crystal	system	theory	remark	shortest Pd-Pd bond length in the cluster [angstrom]	d_min to surface N [angstrom]	sum of the Bader charges of the cluster atoms [e]	cluster net spin magnetic moment from Hirshfeld analysis [μ_B]	cluster adhesion energy referenced to the unrelaxed gas-phase cluster in its supported shape (positive means bound) [eV]
ZrN(100)-supported Pd_5 cluster (bare support)	lowest heaped or upright form	r2SCAN+rVV10	the program warned about an electronic state	2.67	2.09	-1.70	0.0	10.69